Computed values

rutile SnO₂, Mg_Sn center, M_tot = 1 μ_B at q = -1, M_tot = 0 μ_B at q = -2 by HISS (remark: this method missed its lab check) => transition level above valence band (-1/-2) 1.89 eV, transition level below conduction band (-1/-2) 2.16 eV